compound & symmetry & functional & remark & enthalpy of formation [eV per atom] \\
\hline
NaRhBr$_6$ & R$\bar{3}$, no. 148 & WC & - & -0.77 \\
Te4O9 & R-3 & r²SCAN & doubtful: it includes the strain energy of another functional's geometry & -1.10 \\
CoPdNi$_4$ & Cmmm, no. 65 & PET-OMat-S (machine-learned potential) & - & 0.04 \\
K2Ca2I5Br & Amm2 & r²SCAN & - & -2.01 \\
Zr$_2$Pt$_2$GaSb & I$\bar{4}$2d, no. 122 & LDA & doubtful: it includes the strain energy of another functional's geometry & -1.02 \\
Sr2HgMoO6 & I4/m & r²SCAN & - & -2.25 \\
NiCu$_2$Zn$_3$ & P4/mmm, no. 123 & HSE06 & - & -0.15 \\
HfTa$_3$P$_4$ & Pm$\bar{3}$m, no. 221 & PET-OMAD-S (machine-learned potential) & - & -0.69 \\